Task: estimate the r²SCAN+rVV10 result for Pm-3m Pd3Sn(111) on R-3c Al2O3(0001).
Answer: shortest distance across 2.59 Å and interface dipole 0.34 eV

Q: What does r²SCAN with HSE06 band edges give for a-ZrO2 with a crystalline Rh overlayer, with 2 O/nm² at the interface (remark: a learned potential made the glass; doubtful)?
A: The hole barrier is 2.874 eV.

Q: What does r²SCAN+rVV10 with HSE06 band edges give for Pa-3 PdAs2(111) on Fm-3m Li2Se(111) (remark: this method failed a lab check: a barrier's change between two metals on one substrate)?
A: The electron barrier is 1.67 eV and the hole barrier is 2.00 eV.

Task: estimate the a dielectric-dependent hybrid with spin–orbit coupling result for Sr0.5Pb0.5Zr0.25Sn0.75O3/Sr0.5Pb0.5ZrO3 on Sr0.5Pb0.5ZrO3(001) (remark: this method failed a lab check: barrier for electrons).
Answer: electron barrier from the first layer into the second 0.391 eV

Task: estimate the DFT-r2SCAN result for a Sr/SiGe(001) Schottky contact.
Answer: interface energy -1.04 J/m²

Q: What does r²SCAN with HSE06 band edges give for Sc on InAs(110) (remark: this method failed a lab check: a barrier's change between two contacts on one III–V crystal; this method failed a lab check: a barrier's change between two nitrides or other such compounds on Si or Ge)?
A: The electron barrier is -0.71 eV and the hole barrier is 0.96 eV.

Q: What does r²SCAN+rVV10 give for a tetragonal ZrH2(101)/fcc Ag(100) junction?
A: The work of separation is 1.96 J/m², the shortest distance across is 2.12 Å and the contact potential is -0.56 eV.

Q: What does r²SCAN+rVV10 give for a trigonal TiS2(0001)/tetragonal Bi2O2Te(112) junction?
A: The work of separation is 0.47 J/m², the shortest distance across is 2.98 Å and the interface dipole is 1.41 eV.

Task: estimate the DFT-r2SCAN result for Pt substituting for Ti at the interface between C49-TiSi2(010) and Si0.5Ge0.5(001) (1.62×10¹⁴ per cm²) (remark: another sort of site lies lower; the Fermi level reaches a band edge; an idealized interface; this method failed its lab check).
Answer: shift of the electron barrier (doped less clean) 0.16 eV

Task: estimate the r²SCAN with HSE06 band edges result for a LuB2/AlSb(001) Schottky contact (remark: this method failed its lab check).
Answer: electron barrier 0.91 eV and hole barrier 0.66 eV

Task: estimate the a dielectric-dependent hybrid with spin–orbit coupling result for the β-Ga2O3/β-(In0.125Ga0.875)2O3 interface, (−201) orientation, at the in-plane lattice constant of β-Ga2O3 (remark: this method failed a lab check: barrier for holes).
Answer: hole barrier from the first layer into the second -0.145 eV

Task: estimate the r²SCAN+rVV10 result for a hexagonal C(0001)/monoclinic ZrSe3(001) junction (remark: this method failed a lab check: work of separation).
Answer: work of separation 0.31 J/m²

Task: estimate the r²SCAN+rVV10 with HSE06 band edges result for a film of monoclinic HfO2(10-1) on orthorhombic BeSiN2(010).
Answer: valence offset (film less substrate) -1.10 eV and conduction offset (film less substrate) -1.94 eV

Q: What does r²SCAN+rVV10 give for P41212 Ti5Si4(001) on P4/nmm BaHCl(001) (remark: this method failed a lab check: work of separation)?
A: The work of separation is 0.59 J/m².

Q: What does r²SCAN+rVV10 give for P2/c ScTaO4(110) on Ia-3 Dy2O3(110)?
A: The work of separation is 2.76 J/m², the shortest distance across is 1.97 Å and the interface dipole is 2.07 eV.

Task: estimate the r²SCAN+rVV10 result for P-3m1 HfS2(0001) on Pmc21 AlInN2(010) [wurtzite (10-10)].
Answer: work of separation 0.53 J/m², shortest distance across 2.76 Å and interface dipole 0.19 eV

Task: estimate the r²SCAN+rVV10 with HSE06 band edges result for the X1 oxyorthosilicate-structured La2SiO5(−101)–NiAl(110) interface.
Answer: electron barrier 2.43 eV

Task: estimate the DFT-r2SCAN result for an ErPt2/4H-SiC(0001) Schottky contact.
Answer: interface energy 1.25 J/m²

Task: estimate the r²SCAN with hybrid band edges result for the GaN/a-Be0.5Ta0.5O1.5N0.17 interface (remark: a learned potential made the glass; this method failed a lab check: barrier for electrons).
Answer: electron barrier 1.39 eV

Q: What does r²SCAN+rVV10 give for R-3m PdCoO2(0001) on I41/amd ScPO4(110) (remark: this method failed a lab check: work of separation)?
A: The work of separation is 1.71 J/m².

Q: What does r²SCAN+rVV10 give for Pm-3m FeCo(110) on Fd-3m ZnCr2O4(110)?
A: The shortest distance across is 1.90 Å and the interface dipole is -0.15 eV.

Task: estimate the r²SCAN with HSE06 band edges result for the Ge(001)/epitaxial SrHfO3 interface, with 0 added O atoms (remark: this method failed its lab check).
Answer: hole barrier 3.19 eV and photoemission threshold 2.68 eV

Task: estimate the r²SCAN with HSE06 band edges result for crystalline ZrN on amorphous ZrO2 with 4.5 O/nm² between them (remark: a learned potential made the glass; doubtful).
Answer: hole barrier 3.868 eV

Task: estimate the r²SCAN+rVV10 with HSE06 band edges result for I4/mcm SrS2(112) on F-43m CuBr(100).
Answer: valence offset (film less substrate) 0.03 eV and conduction offset (film less substrate) 0.22 eV